DFT results

When rubidium hexafluorozirconate (P-3m1) is calculated with RPBE, the ω_max(Γ) with LO-TO splitting is 536 1/cm. We ran HSE06+D3 on sulvanite Cu3VS4 (P-43m) and found that its ω_max(Γ) with LO-TO splitting is 478 1/cm. When delafossite copper gallium oxide is calculated with DFT (LDA), the ω_max(Γ) with LO-TO splitting is 763 1/cm. We ran r2SCAN0 on scheelite-type BaMoO4 (I41/a) and found that its ω_max(Γ) with LO-TO splitting is 956 1/cm. We ran DFT-r2SCAN on potassium sulfate (Pnma) and found that its ω_max(Γ) with LO-TO splitting is 1175 1/cm. When rutile ZnF2 (P42/mnm) is calculated with r2SCAN+rVV10, the ω_max(Γ) with LO-TO splitting is 530 1/cm. We ran BLYP on sphalerite (zinc sulfide) and found that its ω_max(Γ) with LO-TO splitting is 313 1/cm and its Γ-point LO phonon wavenumber is 313 1/cm. Experimentally, it has a zone-centre LO phonon of 352 cm⁻¹ (zincblende, 298 K). We ran BLYP on aluminum nitride (F-43m) and found that its ω_max(Γ) with LO-TO splitting is 866 1/cm and its Γ-point LO phonon wavenumber is 866 1/cm. Experiment gives it a zone-centre LO phonon of 902 cm⁻¹ (zincblende).